We ran DFT-r2SCAN on BiPd5 in Cmme, No. 67 (uniaxially strained by +0.75% along [100]) and found that its atomic volume is 16.4 Å³/atom. We ran r²SCAN+rVV10 on Cl4Si in I-43m, No. 217 (at 0.5 gigapascals) and found that its atomic volume is 29.6 Å³/atom. When As2CaIn4 in C2/m, No. 12 is calculated with DFT-PBEsol, the atomic volume is 24.7 Å³/atom. When IrPd2 in Pnma, No. 62 is calculated with DFT-PBEsol, the atomic volume is 14.3 Å³/atom. We ran MACE-MPA-0 (machine-learned potential) on CoCuO4 in I41md, No. 109 (at 16 gigapascals) and found that its atomic volume is 8.8 Å³/atom. We ran SevenNet-0 (machine-learned potential) on B4CaO7 in Cmcm, No. 63 and found that its atomic volume is 8.5 Å³/atom. We ran DFT-r2SCAN on SrLi2SiTe4 in I-42m and found that its atomic volume is 30.2 Å³/atom. When As2F12Zn in P-1, No. 2 (at 3 gigapascals) is calculated with r²SCAN+D3(BJ), the atomic volume is 10.9 Å³/atom. When PtMo2Se2Te4 in P-6m2 (+2% biaxial strain in the (0001) plane) is calculated with rev-vdW-DF2, the atomic volume is 25.7 Å³/atom. We ran MACE-MPA-0 (machine-learned potential) on Au3Sn in I4/mmm and found that its atomic volume is 19.7 Å³/atom. When Ni2Te in Cmcm, No. 63 is calculated with r²SCAN+rVV10, the atomic volume is 17.3 Å³/atom. When Al6Nb in C2/m, No. 12 (uniaxially strained by -1.6% along [001]) is calculated with PET-OMat-S (machine-learned potential), the atomic volume is 16.6 Å³/atom.